Calculated properties

According to r2SCAN+rVV10, TbInSb2 (space group P3m1) has a ρ of 6.71 g/cm^3, an energy relative to the most stable decomposition products of 32 meV atom⁻¹ and a density of states at the Fermi level of 0.13 per eV per atom.
At the r2SCAN level, Rb2HgO2 (space group I4/mmm) shows a ρ of 5.50 g/cm^3, an energy relative to the most stable decomposition products of -246 meV atom⁻¹ and an E_coh of 2.68 eV per atom.
According to r2SCAN, the (001) Na2Li2Mn2P2S surface (space group I4mm) has a specific surface energy of 0.33 J m-2.
According to r2SCAN+rVV10, Al2HfSe5 (space group P21/m) has a mean atomic volume of 24.0 A^3/atom.
According to r2SCAN, Hf3Mo2N3 (space group I4/mmm) has a mean atomic volume of 12.8 A^3/atom.
At the r2SCAN level, MoRe2Os5C2 (space group P-6m2) shows a magnetic moment of 0.00 Bohr magnetons per atom.
According to r2SCAN+rVV10, hexagonal Sb2Te (space group P-3m1) has a magnetic moment of 0.00 Bohr magnetons per atom.
According to r2SCAN, Fe7Co8Sb (space group Pm-3m) has a largest site-resolved magnetic moment of 3.16 Bohr magnetons, a magnetization of 2.16 T, an abs(P(EF)) of 21 % and a ferromagnetic stabilization energy relative to the lowest competing magnetic order of 142 meV per magnetic atom.
At the r2SCAN level, Cu5C2S (space group P1) (no spin) shows a mean atomic volume of 12.9 A^3/atom.
According to r2SCAN, SrSnO (space group C2/m) has a formation enthalpy of -1.92 eV per atom.
At the r2SCAN level, Li4Lu7HfTa4O23N (space group P1) shows a bulk elastic modulus of 146 GPa.
According to r2SCAN, NbMn4P5 (space group P-6m2) has a magnetic moment of 0.00 Bohr magnetons per atom.